crystal & space group & system & method & remark & result \\
\hline
CdZn2Ga2O6 & R3m & using the CdZn2In2O6 cell parameters & DFT (PBE) & - & effective mass of electrons 0.08 m_0 \\
Ta3Mg & Pm-3n & - & PET-OMAD-S (machine-learned potential) & - & atomic volume 17.8 Å3/atom \\
RuNiAl2 & Fm-3m & - & DFT (PBE) & - & ρ_calc 6.922 g/cm^3; average nearest-neighbour interatomic distance 2.554 Å; a-axis length 5.897 Å; average of the 8 shortest interatomic distances from the Ni site 2.554 Å \\
CdHgSSe & P3m1 & - & Stillinger-Weber (force field) & - & atomic volume 26.4 Å3/atom \\
TlHg3O2 & Pmma & - & MACE-MPA-0 (machine-learned potential) & doubtful: it relaxed to a cell whose proportions differ from the given one's by over 8% & E_form -0.14 eV/atom \\
Ba2SnTiO6 & P4/mmm & (110) in-plane biaxial strain of -1% & DFT (PBEsol) & - & strain-induced change in total energy 3.170 meV per atom; mean biaxial stress (tension positive) -3.592 GPa \\
WHfTe4 & - & freestanding sheet, using the WMoTe4 cell parameters & DFT (PBE) & - & N(E) within ~0.2 eV of E_F 0.674 states/eV per atom \\
Si5C4Ge & R3m & at p = 5 GPa & DFT-LDA & - & calculated band gap 0.00 eV \\
BaTi2Sb2S & P4/mmm & - & DFT (PBE) & - & magnetization M 0.33 Bohr magnetons per atom \\
Pd2BiAs & P-6m2 & - & DFT (PBE) & - & ρ_calc 9.997 g/cm^3; average nearest-neighbour interatomic distance 2.717 Å; a-axis length 4.007 Å; lattice constant c 5.936 Å; average of the 6 shortest interatomic distances from the As site 2.683 Å \\
BaBiO2Cl & Cmcm & -2% biaxial strain in the (001) plane & DFT-LDA & - & atomic volume 19.8 Å3/atom \\
rutile-type tellurium(IV) oxide & - & - & PW91 & doubtful: it includes the strain energy of another functional's geometry & relative energy vs. the P212121 polymorph 81.75 meV per atom \\
Co2InGaO5 & P6_3/mmc & - & PBE+U & - & magnetization M 0.00 Bohr magnetons per atom \\
Sn2Ge3 & Cm & - & PET-MAD-S 1.6 (machine-learned potential) & without LO-TO splitting & highest optical phonon frequency at Γ 263 cm⁻¹ \\
Ge4NH4I & - & freestanding sheet & DFT (PBEsol) & - & E_form 0.27 eV/atom \\
SrCd2Ag & P4/mmm & - & PBE+D3(BJ) & - & Fermi velocity averaged over the Fermi surface 5.727 10⁵ m/s \\